Simulation summary

* outward diffusion of N at the ferromagnetic Co(0001) surface, the most weakly bound atom of an adsorbed layer of 4.2 N atoms/nm² (2 per cell), with the others left on the surface, from its most stable site 2.15 to 4.3 Å deep to that up to 2.15 Å deep: RPBE + harmonic transition-state theory on rescaled rev-vdW-DF2 geometries and vibrations (remark: not checked against measurements) log10 k (k in s⁻¹) at 200 °C -1.0, log10 k (k in s⁻¹) at 300 °C 1.4, log10 k (k in s⁻¹) at 400 °C 3.2
* inward diffusion of S at the Ta(110) surface, 1.6 S atoms/nm², from its most stable site on the surface to that up to 2.15 Å deep: RPBE + harmonic transition-state theory on rescaled rev-vdW-DF2 geometries and vibrations (remark: not checked against measurements; the saddle leads to a state with a displaced host atom) log10 k (k in s⁻¹) at 200 °C -23.9, log10 k (k in s⁻¹) at 300 °C -17.6, log10 k (k in s⁻¹) at 400 °C -13.2
* non-crystalline SiCN hydrogenated to 21 at.% H (cell formula Si₄₆N₃₂C₂₆H₂₈), reaction Si-C + HCl → Si-Cl + H-C of one molecule with one Si-C bond, local geometry of one 1.94 Å bond selected for an energetically low transition state: target Si linked to 2 N and 2 C, outgoing C to 4 Si with back bonds at 85°, 91° and 134° to the reacting bond: transition-state theory on r2SCAN+rVV10 (remark: not checked against measurements; the glass is a bond-switching model; this glass's gap and easiest reactions may be those of defects; may be several orders of magnitude too high; the highest of 2 saddles; a higher saddle may lie on the way; no tunnelling or back reaction) common logarithm of the rate constant in s⁻¹ at T = 25 °C, given a molecule neighboring the bond -9.5, base-10 logarithm of the per-bond reaction rate in s⁻¹ under equilibrium with the gas phase (p = 1 bar, T = 25 °C) -9.5
* outward diffusion of S at the Si-terminated IrSi(011) surface, axes b < a < c, 1.3 S atoms/nm², from its most stable site 2.15 to 4.3 Å deep to that up to 2.15 Å deep: r2SCAN+rVV10 + harmonic transition-state theory on rescaled rev-vdW-DF2 geometries and vibrations (remark: not checked against measurements; a whole plane shifted sideways, so it may depend on the slab's size) log10 k (k in s⁻¹) at 200 °C -3.4, log10 k (k in s⁻¹) at 300 °C -0.5, log10 k (k in s⁻¹) at 400 °C 1.6
* outward migration of hydrogen at Mo(100), Γ_H = 10.1 nm⁻² (8 atoms per cell), only the most weakly bound adatom moves, most stable site 2.15–4.3 Å deep → most stable site 0–2.15 Å deep, over-the-barrier only (no tunneling): BEEF-vdW + harmonic transition-state theory on rescaled rev-vdW-DF2 geometries and vibrations (remark: not checked against measurements) log10 k (k in s⁻¹) at 200 °C 11.1, log10 k (k in s⁻¹) at 300 °C 11.5, log10 k (k in s⁻¹) at 400 °C 11.8
* P2O5-SiO2 glass with an atomic ratio Si:P of 8:1 (model composition Si₃₂P₄O₇₄), reaction P=O + H2 → P(H)-OH of one molecule with one P=O bond, for one 1.45 Å P=O bond chosen for a low-energy transition state, attacked P bonded to 4 O, double-bonded O to 1 P: transition-state theory on r2SCAN+rVV10 (remark: not checked against measurements; the glass is a bond-switching model; other bonds change too; may be several orders of magnitude too high; the highest of 2 saddles; a higher saddle may lie on the way; no tunnelling or back reaction) common logarithm of the rate constant in s⁻¹ at T = 25 °C, given a molecule neighboring the bond -14.2, base-10 logarithm of the per-bond reaction rate in s⁻¹ under equilibrium with the gas phase (p = 1 bar, T = 25 °C) -23.7
* inward diffusion of N at the Al-terminated γ-TiAl(110) surface, indices of the four-atom cell, 1.5 N atoms/nm², from its most stable site up to 2.15 Å deep to that 2.15 to 5 Å deep: rev-vdW-DF2 + harmonic transition-state theory (remark: not checked against measurements) log10 k (k in s⁻¹) at 200 °C -12.8, log10 k (k in s⁻¹) at 300 °C -8.3, log10 k (k in s⁻¹) at 400 °C -5.1
* amorphous SiOCN with 11% H (modelled as Si40O40N18C10H14), reaction Si-N + HBr → Si-Br + H-N of one molecule with one Si-N bond, at one 1.75 Å bond picked for a low transition state and for a low product, with the attacked Si bonded to 2 O and 2 N, and the leaving N to 3 Si at angles of 125° and 126° to the bond: transition-state theory on r2SCAN+rVV10 (remark: not checked against measurements; the glass is a bond-switching model; may be several orders of magnitude too high; the highest of 2 saddles; rough, as the saddle's unstable mode wasn't resolved; no tunnelling or back reaction) common logarithm of the rate constant in s⁻¹ at T = 25 °C, given a molecule neighboring the bond -5.0, base-10 logarithm of the per-bond reaction rate in s⁻¹ under equilibrium with the gas phase (p = 1 bar, T = 25 °C) -5.0
* out-diffusion of H at Si-terminated MnP-structured RhSi(011), axes b < a < c, the most weakly bound atom of an adsorbed layer of 10.1 H atoms/nm² (8 per cell), with the others left on the surface, from its most stable site up to 2.15 Å deep to that on the surface, no tunneling: rev-vdW-DF2 + harmonic transition-state theory (remark: not checked against measurements) log10 k (k in s⁻¹) at 200 °C 11.2, log10 k (k in s⁻¹) at 300 °C 11.5, log10 k (k in s⁻¹) at 400 °C 11.8
* inward diffusion of H at the Si-terminated hexagonal MoSi2(10-11) surface, 1.4 H atoms/nm², from its most stable site on the surface to that up to 2.15 Å deep, no tunneling: RPBE + harmonic transition-state theory on rescaled rev-vdW-DF2 geometries and vibrations (remark: not checked against measurements) log10 k (k in s⁻¹) at 200 °C 1.7, log10 k (k in s⁻¹) at 300 °C 3.8, log10 k (k in s⁻¹) at 400 °C 5.3
* inward F diffusion at Cu(111), 5.9 F/nm² (3/cell), weakest-bound adatom, surface → subsurface (≤ 2.15 Å deep), most stable site of each, rest on the surface: r2SCAN+rVV10 + harmonic transition-state theory on rescaled rev-vdW-DF2 geometries and vibrations (remark: not checked against measurements; a lower route may have been missed; rough, as the saddle is mainly a motion of other atoms; the saddle leads to a state with another adatom moved) log10 k (k in s⁻¹) at 200 °C -14.6, log10 k (k in s⁻¹) at 300 °C -9.9, log10 k (k in s⁻¹) at 400 °C -6.6
* outward diffusion of B at the Ru(10-11) surface, 1.5 B atoms/nm², from its most stable site up to 2.15 Å deep to that on the surface: RPBE + harmonic transition-state theory on rescaled rev-vdW-DF2 geometries and vibrations (remark: not checked against measurements; a host atom moved far off its site) log10 k (k in s⁻¹) at 200 °C 8.4, log10 k (k in s⁻¹) at 300 °C 9.2, log10 k (k in s⁻¹) at 400 °C 9.8